1. SeO$_2$ (P2$_1$2$_1$2$_1$, no. 19): r2SCAN+rVV10 heat of formation -0.7 eV/atom; vs experimental value: SeO2 (P42/mbc): formation enthalpy -230 kJ/mol (298 K)
2. LuNi (Pnma): r²SCAN cell volume per atom 18 Å³ per atom